[r2SCAN+rVV10] P4/nmm TaMoN(001) on P43212 ZnP2(001) (remark: this method failed a lab check: work of separation): work of separation = 1.00 J/m²